Calculated properties

At the r²SCAN level, the (010) surface of TaNb2Mo2 (Cmcm) (remark: on the Nb side of (010), with the saddle 0.43 eV below the gas) shows a dissociative adsorption barrier of gas-phase H2O (r2SCAN) of 0.00 eV.